DFT results

According to r²SCAN, Rb$_{2}$AgHgF$_{6}$ (I4/m) has a mass per unit volume of 5.54 g/cm³, an energy relative to competing phases of 5 meV/atom and a crystal binding energy relative to isolated atoms of 3.12 eV per atom.